r²SCAN+U run on Ca12Co7FeO24 (P2) finished: mean Ca Bader volume = 11.1 Å³, mean Co Bader volume = 7.8 Å³, mean Fe Bader volume = 8.6 Å³, mean O Bader volume = 12.3 Å³
DFT (r2SCAN) run on Ag2InMg8 (C2/m) finished: mean Mg Bader volume = 10.6 Å³, mean Ag Bader volume = 51.3 Å³, mean In Bader volume = 53.7 Å³
DFT (r2SCAN) run on Au2IrY5 (Pbam) finished: mean Y Bader volume = 17.4 Å³, mean Ir Bader volume = 39.8 Å³, mean Au Bader volume = 37.7 Å³
r²SCAN+U run on AlMoO6V (P42nm) finished: mean Al Bader volume = 3.2 Å³, mean V Bader volume = 6.9 Å³, mean Mo Bader volume = 9.2 Å³, mean O Bader volume = 11.7 Å³
DFT (r2SCAN) run on Ag2Al3 (P-1) finished: mean Ag Bader volume = 20.1 Å³, mean Al Bader volume = 14.0 Å³
DFT (r2SCAN) run on Cl2F4K2Rh (I4/mmm) finished: mean K Bader volume = 20.9 Å³, mean Rh Bader volume = 10.9 Å³, mean Cl Bader volume = 28.4 Å³, mean F Bader volume = 16.1 Å³
DFT (r2SCAN) run on LaNi6Si4 (P-6m2) finished: mean La Bader volume = 18.5 Å³, mean Ni Bader volume = 12.2 Å³, mean Si Bader volume = 12.8 Å³
DFT (r2SCAN) run on Fe3Ti2 (I4/mmm) finished: mean Ti Bader volume = 10.0 Å³, mean Fe Bader volume = 15.1 Å³
DFT (r2SCAN) run on Ga2O9Y4 (P21/c) finished: mean Y Bader volume = 12.7 Å³, mean Ga Bader volume = 9.5 Å³, mean O Bader volume = 15.4 Å³
DFT (r2SCAN) run on EuGa (C2/m) finished: mean Eu Bader volume = 22.5 Å³, mean Ga Bader volume = 29.2 Å³
r²SCAN+U run on CoMn5O24P6 (P1) finished: mean Co Bader volume = 7.5 Å³, mean Mn Bader volume = 8.7 Å³, mean P Bader volume = 2.8 Å³, mean O Bader volume = 14.9 Å³
r²SCAN+rVV10 run on Ca4InSnP2 (Amm2) finished: mean Ca Bader volume = 15.3 Å³, mean In Bader volume = 41.8 Å³, mean Sn Bader volume = 46.0 Å³, mean P Bader volume = 38.3 Å³